Calculated properties

CdHg2ZnTe4 (P-4m2) was studied in PBEsol, where its average volume per atom equals 33 Å³/atom.
HfZr2PdNi3Sb4 (Pm) was studied in PBEsol, where its average volume per atom equals 19 Å³/atom.